Calculated properties

## aqueous species Mn(C6H4O2)2(H2O)²⁻, distorted trigonal bipyramidal, sextet, ligand bound by 4 phenolic O; ligand, in any protonation state: catecholate
ωB97M-V/SMD//B3LYP-D4 with no outer waters results
IAO partial charge of Mn: 1.39 e
mean intrinsic atomic orbital charge per catecholate ligand: -1.68 e
net charge of the inner-sphere water molecule in the intrinsic atomic orbital basis: -0.03 e
IAO charge on the most positive H: 0.414 e
spin population at the Mn center: 4.76

## [Mn(C3H4N2)2(H2O)5]²⁺(aq), pentagonal bipyramidal, sextet, ligand bound by 2 ring N, protonated at ring N ×2; ligand, in any protonation state: pyrazole
ωB97M-V/SMD//B3LYP-D4 with no outer waters results
IAO partial charge of Mn: 1.44 e
mean intrinsic atomic orbital charge per pyrazole ligand: 0.11 e
average IAO charge per water ligand: 0.07 e
IAO charge on the most positive H: 0.426 e
spin population at the Mn center: 4.81